Within r2SCAN meta-GGA, a neutral La vacancy in a sheet of LaH2Cl (72-atom cell) is found to have a height between the outermost atoms of 7.216 Å.
A neutral S monovacancy (next to 1 Mo and 2 V) in a sheet of MoVS₄ (cell size N_atoms = 36) was studied in r2SCAN meta-GGA, where its height between the outermost atoms equals 3.115 Å, its mean outward shift of the defect site's first shell of neighbours equals 0.191 Å and its largest shift of a host atom equals 0.517 Å.
A neutral Se vacancy (site 1 of 2) in a sheet of ReSeTe (36-atom cell) was studied in HSE06 hybrid DFT, where its height between the outermost atoms equals 3.883 Å, its mean outward shift of the defect site's first shell of neighbours equals 0.000 Å and its largest shift of a host atom equals 0.200 Å.
Within r2SCAN meta-GGA, Al incorporated on the Ge sublattice in a sheet of GeSe (11.1% Al-doped) is found to have a height between the outermost atoms of 1.513 Å, a mean distance from the doped site to its 3 nearest neighbours of 2.302 Å and a change in area per atom of 2.955 %.
Within DFT (PBEsol), a neutral S monovacancy (next to 2 Sn and 1 W) in a sheet of TaW₂SnS₈ (cell size N_atoms = 36) is found to have a height between the outermost atoms of 3.222 Å, a mean outward shift of the defect site's first shell of neighbours of 0.235 Å and a largest shift of a host atom of 0.697 Å.
Within r2SCAN meta-GGA, a neutral F monovacancy (site 2 of 2) in a sheet of ReOF₂ (cell size N_atoms = 32) is found to have a height between the outermost atoms of 4.863 Å, a mean outward shift of the defect site's first shell of neighbours of 0.459 Å and a largest shift of a host atom of 0.494 Å.
A sheet of C3N2H4I in C2/m (1 layer) was studied in HSE06+D3, where its height between the outermost atoms equals 0.013 Å, its lattice constant a equals 8.203 Å and its lattice constant b equals 19.89 Å.
A two-dimensional (2D) nanosheet of B₂S₂O₉ in C2 (2-layer) was studied in HSE06+D3 (remark: doubtful: the cell may not be fully relaxed), where its height between the outermost atoms equals 15.91 Å and its mean spacing of the layers equals 8.760 Å.